DFT results

Co4HfZrGe4 (space group Cmmm, No. 65) was studied in PET-OMat-S (machine-learned potential), where its volume per atom equals 14.6 Å³/atom.

Sr2RuZnO6 (space group I4/m) was studied in MACE-MPA-0 (machine-learned potential), where its volume per atom equals 12.8 Å³/atom.